Formula, Space group, Case, Method, Remark, Result
clean Pt(111) surface after uptake of 3.7 O atoms/nm², -, "reaction H2O(g) → O(surface) + H2(g), A = 0.80 nm² per surface cell", r2SCAN+rVV10, this method missed its lab check; r2SCAN+rVV10's magnetism here may be an artefact, mean reaction energy (from zero up to this coverage) 1.14 eV
Si-Si scission by HF(aq) (Si model cluster: Si(SiH3)F2-SiH3), -, "associative pathway, 4 additional explicit waters, etchant concentration 1 mol/L", PBE0-D3(BJ)/SMD//B3LYP-D4, this method missed its lab check; the change with temperature is unreliable, "log10 of the Eyring rate per bond in s⁻¹ (80 °C, 1 mol/L of etchant) 0.5"
amorphous Al2O3 with 7.2 OH/nm², -, "MoCl5 adsorbed on a full inhibitor layer of hexafluoroacetylacetone (enol) (bound by Hhfac + OH* → C5HO2F6* + H2O; 2.7 per nm²), less one molecule per cell,, 1.11 nm² periodic slab, gas held at 10 Pa", transition-state theory on r2SCAN+rVV10, not checked against measurements; one patch of a glass that a learned potential made; the slab has a lower form; with estimated vibrations, "log10 of the equilibrium fractional coverage by the intact molecule, ignoring reactions (400 °C) -6.6"
2H-AlN, -, spherical average, PBEsol (partly with r2SCAN force constants) + Boltzmann transport (3- and 4-phonon scattering), only informally compared with measurements, lattice thermal conductivity at 300 K (isotopically pure) 313 W/(m K)
the reaction RhO(MeCp)* → Rh(MeCp)* + O* on Rh(111), -, -, rev-vdW-DF2, this method puts whole depositions too far uphill, reaction energy (each species adsorbed separately) -0.26 eV
gas-phase dissociative electron attachment e⁻ + MoCpCl(CO)2 → MoCpCl(CO)⁻ + CO, -, -, ωB97M-V//ωB97X-D3(BJ), not checked against measurements; a ground state's spin is unsure, thermochemical threshold energy at 0 K -0.10 eV
hexagonal TaN, P-6m2, "free-standing 1.27 nm thick (10-10) film, 10 atomic layers thick, inequivalent surfaces, Ta termination on top, current in the [1-210] direction at 300 K", r2SCAN meta-GGA, not checked against measurements; a slightly lower magnetic state may exist, ballistic conductance per width 8.26 G₀/nm; ballistic conductance per cross-sectional area 0.503 ×10¹⁵ S/m²; ratio to the bulk's ballistic conductance per area 14.1; ratio to the bulk's conductivity (at the same constant relaxation time) 13.4
fluorine-terminated m-HfO2(-111) with a F surface density of 18.3 nm⁻², -, "reaction Hf(NH2)2* + F* + NH3(g) → Hf(NH2)3* + HF(g) at a top Hf atom (originally bonded to already come out onto the surface, 6.3 Å from its site, and has 6 F), rebuilt surface structure, A_cell = 1.31 nm²", r2SCAN+rVV10, "not checked against measurements; the surface has many rebuilt forms, and lower ones may exist; the surface is metastable, as it has a lower form", reaction energy of the ligand's uptake 0.70 eV
a-InGaZnO (In:Ga:Zn = 2:2:1), -, "O atom (of a hydroxyl; neighbours In at 2.17 Å (which has 6 O), In at 2.26 Å (5 O), In at 2.46 Å (6 O); H at 0.988 Å; 0.99 Å from the defect) at interstitial H (charge -1; as a hydroxyl; nearest metals Zn at 2.5 Å, In at 2.6 Å, In at 2.6 Å, Zn at 2.9 Å and Ga at 3.0 Å)", r2SCAN meta-GGA, "not checked against measurements; a learned potential made the glass; metals trap two of the electrons, and in HSE06 such forms are almost never as stable as charge +1; includes a lasting rearrangement of the glass; without the cell's charged background, about 0.2 eV higher per unit of positive charge; with the core hole its sign may differ", initial-state O 1s binding-energy shift (relative to its element's mean in the defect-free film) 0.36 eV; initial-state O 1s binding-energy shift (relative to the same atom without the defect) 1.00 eV
non-crystalline In-Ga oxide of metal composition In:Ga = 1:1, -, "In atom (bonded to 6 O; 3.68 Å from the defect) at an O vacancy holding one H (charge -1; as H on metal; the missing O was bonded to 2 In and 1 Ga; nearest metals In at 1.8 Å, In at 2.1 Å, Ga at 2.1 Å, In at 3.7 Å and Ga at 3.7 Å)", HSE06 on r2SCAN geometries, "such values missed their lab check, which had only other elements; a learned potential made the glass; metals trap two of the electrons, and in HSE06 such forms are almost never as stable as charge +1", quadrupole coupling C_Q of ¹¹⁵In -161 MHz
dangling bond of N3≡Si• type near the Si3N4 interface with both polar faces of GaN, -, "1.0 Å into the amorphous Si3N4 from interface 2, the N face, (000-1), of GaN against Si3N4, total charge 0, reaction: Si• + H2S → Si-SH + H", LC-ωPBE, "one path at one site in one model; the bonds that change differ from those named; the end was held apart, and is no minimum; the path dips below its end; not checked against measurements", energy of the final state relative to the neutral dangling bond alone and H2S in the gas 1.50 eV
amorphous InGaZnO4, -, "Zn atom (bonded to 4 O; 3.93 Å from the defect) at an O vacancy (charge 0; the missing O was bonded to 1 In and 3 Zn; nearest metals In at 1.5 Å, Zn at 2.0 Å, Zn at 2.1 Å, Zn at 2.2 Å and Ga at 3.9 Å)", r2SCAN meta-GGA, not checked against measurements; a learned potential made the glass; with the core hole its sign may differ, initial-state Zn 1s binding-energy shift (relative to its element's mean in the defect-free film) 0.14 eV; initial-state Zn 1s binding-energy shift (relative to the same atom without the defect) 0.33 eV